{"formula": "Ag2 Cu3 Ni1 Sn6", "sg": "P3m1", "xc": "GGA-PBEsol", "density of states within about 0.4 eV of the Fermi level [states/eV per atom]": 0.374}
{"formula": "Ba6HfTi3O14", "sg": "Amm2", "xc": "GGA-PBEsol", "volume [Å³/atom]": 14}
{"formula": "Cu4 Ni5 Ru1", "sg": "P4/mmm", "xc": "PET-OMat-S (machine-learned potential)", "volume [Å³/atom]": 11}
{"formula": "aluminum nitride", "sg": "F4̄3m", "case": "+4.5% shear strain between [110] and [001]", "xc": "MGGAC", "calculated band gap [eV]": 4.0, "experiment": "unstrained AlN (zincblende, F-43m): band gap = 5.4 eV (298 K)"}
{"formula": "Al1 Fe1 Pt1", "sg": "P6₃/mmc", "xc": "HSE06 hybrid DFT", "remark": "doubtful: it includes the strain energy of another functional's geometry", "formation energy [eV/atom]": -0.8}
{"formula": "Fe1 Ga3 La4 O12", "sg": "P1̄", "xc": "r2SCAN+rVV10", "largest spin moment on one atom [μB]": 4.022}
{"formula": "Ba2 Cu1 Pt1", "sg": "Amm2", "xc": "HSE06 hybrid DFT", "density of states within about 0.2 eV of the Fermi level [states/eV per atom]": 0.526, "mean Fermi velocity [10⁵ m/s]": 4.703, "shear modulus (Hill average) [GPa]": 14.05, "Young's modulus (Hill average) [GPa]": 35.47, "energy relative to the R3m structure [meV/atom]": 37.46, "Poisson's ratio (Hill average)": 0.262}
{"formula": "Bi1 In4 P3", "sg": "I4̄2m", "xc": "optB88-vdW", "volume [Å³/atom]": 30}
{"formula": "S1 Se5 Te4 Ti5", "sg": "P3m1", "case": "on the lattice of Hf5SSe5Te4", "xc": "HSE06+D3(BJ)", "calculated band gap [eV]": 0.0}
{"formula": "Hf3 O8 Zr1", "sg": "P4̄m2", "xc": "r2SCAN meta-GGA", "volume [Å³/atom]": 11}
{"formula": "As1 Ni1 Zr1", "sg": "Cmcm", "case": "+1.6% biaxial strain in the (001) plane", "xc": "DFT-LDA", "density of states within about 0.2 eV of the Fermi level [states/eV per atom]": 0.860}
{"formula": "InAlNAs", "sg": "Pmm2", "xc": "GGA-PBEsol", "lowest optical phonon at the zone centre (negative if imaginary) [cm⁻¹]": 109.8}
{"formula": "Hg6 Pb1 Se8 Zn1", "sg": "Pm", "xc": "r2SCAN meta-GGA", "formation energy [eV/atom]": -0.3}
{"formula": "Cu1 F6 Ge1", "sg": "R3̄", "case": "on the lattice of CuSiF6", "xc": "WC", "density of states within about 0.2 eV of the Fermi level [states/eV per atom]": 0.628, "spin polarisation near the Fermi level [%]": -100, "largest spin moment on one atom [μB]": 0.736}
{"formula": "C14 TaCo₂", "sg": "P6₃/mmc", "case": "+1% biaxial strain in the (0001) plane", "xc": "r2SCAN meta-GGA", "lattice constant a [Å]": 4.758, "lattice constant c [Å]": 7.651, "density [g/cm³]": 13.23, "mean distance to the nearest neighbour [Å]": 2.494, "shortest distance from Co to its first shell of neighbours [Å]": 2.358, "longest distance from Co to its first shell of neighbours [Å]": 2.390, "experiment": "unstrained TaCo2 (C14, P63/mmc): a = 4.838, c = 7.835 Å; unstrained TaCo2 (α, MgZn2 type, P63/mmc): density = 12.73 g/cm³ (X-ray density, X-ray diffraction)"}
{"formula": "strontium pyroborate", "sg": "Immm", "xc": "DFT-LDA", "hole mass (harmonic mean over directions) [m_e]": 1.643}
{"formula": "Ge1 Pb1 S2", "sg": "P4/mmm", "xc": "LAK", "calculated smallest direct gap [eV]": 0.368}
{"formula": "GeSiC", "sg": "Ima2", "case": "at 4.5 GPa", "xc": "GFN1-xTB (tight binding)", "density of states within about 0.2 eV of the Fermi level [states/eV per atom]": 0.375}
{"formula": "F1 Te1 Y1", "sg": "P6₃/mmc", "xc": "r2SCAN meta-GGA", "calculated smallest direct gap [eV]": 1.383}
{"formula": "HgCdSSe", "sg": "Cm", "xc": "HSE06 hybrid DFT", "density [g/cm³]": 6.394, "mean distance to the nearest neighbour [Å]": 2.592, "lattice constant a [Å]": 15.78, "lattice constant b [Å]": 4.273, "lattice constant c [Å]": 7.393, "β of the conventional cell [°]": 117.9}
{"formula": "Ag1 Mn1 Sc2", "sg": "P4/mmm", "xc": "GGA-PBEsol", "density of states within about 0.2 eV of the Fermi level [states/eV per atom]": 0.925, "mean Fermi velocity [10⁵ m/s]": 2.987, "spin polarisation near the Fermi level [%]": -46.72, "largest spin moment on one atom [μB]": 1.298}
{"formula": "Au3In2", "sg": "P-3m1", "xc": "DFT-LDA", "density of states within about 0.2 eV of the Fermi level [states/eV per atom]": 0.282}
{"formula": "Ca2 In1 La1 S4", "sg": "Imma", "case": "Imma order with 46% unlike pairs", "xc": "r2SCANh", "calculated band gap [eV]": 0.6}
{"formula": "Fe1 S4 Ti2", "sg": "Fd3̄m", "xc": "GGA-PBEsol", "remark": "not the ground state", "volume [Å³/atom]": 17}